Computed values

Calculations on CdMg2Se3 [P-3m1] with PET-OMat-S (machine-learned potential) yield a volume of 22 Å³/atom.

With PBE+U, we obtain for Fe₄GdO₇Sr [P2₁] a volume of 14 Å³/atom.